Calculated properties

* zinc-blende InN: DFT (PBE) shear modulus (Hill average) 49.20 GPa, Young's modulus (Hill average) 128.7 GPa, Poisson's ratio (Hill average) 0.308, Vickers hardness (empirical estimate) 7.429 GPa, longitudinal speed of sound in a polycrystal 5.233 km/s, transverse speed of sound in a polycrystal 2.757 km/s; vs experimental value: InN (wurtzite, P63mc): Knoop hardness 1140 kgf/mm²
* monoclinic Ta2LuYO8 (C2), biaxial ε_∥ = +1.2%, (001) plane: MACE-MPA-0 (machine-learned potential) volume 12.5 Å³/atom
* tetragonal ordered SrHf0.5Zr0.5O3 (P4/mmm): r2SCAN meta-GGA calculated band gap 4.04 eV
* rhombohedral Ga4Ni3Pt (R3): PW91 energy of formation -0.42 eV/atom
* trigonal ordered Cd0.25Zn0.75Te (P3m1), biaxial ε_∥ = +1.2%, (0001) plane: DFT-LDA mean electron mass 0.07 m_e
* hexagonal TiNbTaN3 (P-6m2), under uniaxial strain of +1% in the [11-20] direction: DFT (PBE) calculated band gap 0.00 eV
* Ag3Cu3Sn2 (Pm): PET-OMAD-S (machine-learned potential) (remark: without LO-TO splitting) top optical phonon 191 cm-1
* BaHfO2 (R3m): DFT (PBEsol) (remark: doubtful) density of states within about 0.2 eV of the Fermi level 0.251 states/eV per atom